{"compound": "N", "space_group": "Cmcm", "method": "r²SCAN+D3(BJ)", "average electron effective mass [m_0]": 2.00}
{"compound": "NiPt3Te4", "space_group": "Fmmm", "system": "+2% biaxial strain in the (001) plane", "method": "PBEsol", "volume [Å³/atom]": 25.9}
{"compound": "Zn₄BeS₃Se₂", "space_group": "I4̄m2", "method": "PBEsol", "volume [Å³/atom]": 19.4}
{"compound": "AlGa₃Pt₄Sr₂", "space_group": "P4̄m2", "system": "-1% uniaxial strain parallel to [001]", "method": "PBEsol", "D(E) averaged from about 0.2 eV below to about 0.2 eV above EF [states/eV per atom]": 0.519, "elastic strain energy [meV atom⁻¹]": 0.581, "stress along the uniaxial loading direction (positive for tension) [GPa]": -0.665}
{"compound": "ZrBaF₆", "space_group": "Fm3̄m", "method": "TASK", "calculated E_gap [eV]": 8.90}
{"compound": "AlKSeS", "space_group": "P1", "method": "PET-OMAD-S (machine-learned potential)", "formation energy per atom [eV per atom]": -1.19}
{"compound": "4H-SnS₂", "system": "+1% uniaxial strain parallel to [112̄0]", "method": "HSE06+BSE", "median energy of optical transitions [eV]": 5.574}
{"compound": "CuSr₂LiO₄", "space_group": "P4/mmm", "method": "N12", "shear modulus (VRH average) [GPa]": 56.71, "VRH Young's modulus [GPa]": 143.5, "C11 [GPa]": 247.0, "C12 [GPa]": 47.21, "C13 [GPa]": 38.29}